Simulation summary

A Ga atom (bonded to 4 O; to 5 O without the defect; 2.62 Å from the defect) at interstitial H (charge -1; as H on metal; nearest metals In at 1.7 Å, Ga at 2.6 Å, Zn at 2.7 Å, Ga at 2.8 Å and Zn at 3.1 Å) in amorphous oxide with a metal composition of In:Ga:Zn = 2:1:3 was studied in LAK on r2SCAN geometries (remark: such values missed their lab check; a learned potential made the glass; usually not the lowest form at this charge; includes a lasting rearrangement of the glass), where its quadrupole coupling C_Q of ⁷¹Ga equals 17.4 MHz.
a short-circuited TiC(111)/GaN(0001)/TiC(111) capacitor with a wurtzite film and Ti-terminated electrodes (sharp-interface monodomain model, 8 cation planes, TiC (NaCl prototype, Fm-3m) strained to the film's in-plane cell) was studied in HSE06 band edges on the r2SCAN+rVV10 line-up (remark: this method missed its lab check; a band edge is near the Fermi level in r2SCAN+rVV10, so carriers may spill into the film; in GaN, electron barriers came out too high and hole barriers too low), where its electron barrier (interface that the polarization points away from) equals 0.38 eV, its electron barrier (interface that the polarization points toward) equals 1.31 eV, its hole barrier (interface that the polarization points away from) equals 2.87 eV and its hole barrier (interface that the polarization points toward) equals 1.93 eV.